First-principles data

Crystal; Space group; Case; Method; Remark; Result
cubic AlAs (aluminum arsenide); No. 216; substitutional Sn on the As site at the (111) intrinsic stacking fault, q = -1; r2SCAN; not checked against measurements; "dopant segregation energy at the site closest to the fault plane, taken from the side of the polar fault with the lower dopant energy, negative values meaning segregation is favored -0.005 eV; dopant segregation energy at the most favorable site near the fault, taken from the side of the polar fault with the lower dopant energy, negative values meaning segregation is favored -0.010 eV"
gaseous CO⁺; -; doublet, cation of: carbon monoxide; ωB97X-D3(BJ); -; "Hirshfeld atomic charge of C 0.80 e; Hirshfeld atomic charge of O 0.20 e; Hirshfeld spin density on C 0.99; Hirshfeld spin density on O 0.01"
α-quartz SiO2; P3221; N on O's site next to interstitial H, charge -1, spin 1/2, about C1 symmetry, nucleus: Si with 4 O at 1.66 to 1.70 Å, 2.29 Å from the atom with the most spin; HSE06; "this charge is never the stable one; the isotropic part lacks core polarization"; "isotropic HFCC of ²⁹Si -600 MHz; b(²⁹Si) (A∥ = a + 2b) -31.5 MHz"
amorphous Al2O3 with 7.2 OH per 100 Å² of surface; -; "reaction MoCl5 → MoCl4* + Cl* at a full inhibitor layer of methanesulfonic acid (bound by MeSO3H + OH* → CH3SO3* + H2O; 3.6 per nm²), 1.11 nm² supercell, gas pressure 10 Pa"; transition-state theory on r²SCAN+rVV10; "not checked against measurements; a surface atom is drawn up, over an unknown barrier; one patch of a glass that a learned potential made; the product can fall back, so it assumes a further step that takes 1 s; the slab has a lower form; with estimated vibrations"; "log10 of the net rate per site in s⁻¹ at 250 °C, ignoring competing reactions -18.3; log10 of the net rate per site in s⁻¹ at 400 °C, ignoring competing reactions -14.8; log10 of the net rate per site in s⁻¹ at 550 °C, ignoring competing reactions -13.8"
gaseous GaMePh; -; name: methyl(phenyl)gallium; r²SCAN-D4//ωB97X-D3(BJ); not checked against measurements; "ionisation energy (vertical) 6.99 eV; adiabatic ionization potential 5.88 eV; vertical EA 0.70 eV; adiabatic EA 1.17 eV; anion vertical electron detachment energy (VEDE) 1.52 eV"
amorphous In-Ga-Zn oxide (In:Ga:Zn = 2:1:2); -; "In atom (bonded to 5 O and 1 H; to 6 O without the defect; 2.01 Å from the defect) at interstitial H (charge -1; as H on metal; nearest metals In at 1.9 Å, In at 2.0 Å, Zn at 3.1 Å, Zn at 3.2 Å and In at 3.3 Å)"; r2SCAN; "not checked against measurements; a learned potential made the glass; the structure isn't a minimum in HSE06; usually not the lowest form at this charge; without the cell's charged background, about 0.2 eV higher per unit of positive charge; with the core hole its sign may differ"; "initial-state contribution to the In 1s binding energy shift from the average over In atoms in the defect-free film -0.29 eV; initial-state indium 1s core-electron binding energy minus that of the same atom without the defect 0.22 eV"
monoclinic HfZrO4 (hafnium zirconium oxide); No. 7; hydrogen in an interstitial position neighboring magnesium incorporated on the hafnium sublattice, polar orthorhombic phase, Hf and Zr in alternate (001) planes, charge -1, C1 symmetry, atom: the defect's H, with 1 O and 1 Zr as neighbours; r2SCAN; -; "largest principal self-force constant with all other atoms frozen 46.3 eV/Å²; middle eigenvalue of the on-site force-constant matrix with all other atoms held fixed 2.81 eV/Å²; lowest eigenvalue of the single-atom Hessian (all other atoms frozen) 1.65 eV/Å²; H − D isotopic difference in harmonic zero-point vibrational energy (ZPVE) 89 meV"
rutile (TiO2); -; titanium vacancy, charge 0, spin 1, about C1 symmetry, nucleus: Ti with 6 O at 1.75 to 2.41 Å, 3.12 Å from the atom with the most spin; r²SCAN on HSE06 geometries; "the state is in doubt; in a test radical the isotropic part was over 25% off the all-electron value"; "⁴⁷Ti isotropic hyperfine coupling constant -0.18 MHz; anisotropic HFCC b(⁴⁷Ti) in A∥ = A_iso + 2b -0.69 MHz"